Task: estimate the r2SCAN result for Na4PuMo4O16 [I41/a].
Answer: modulus of rigidity (G) 20.0 GPa, Young's modulus E 52.5 GPa, Poisson's ratio (μ) 0.31, crystallographic density Dx 4.33 g/cm3, bulk modulus −V(∂P/∂V) 46.7 GPa and elastic anisotropy (universal index) 0.24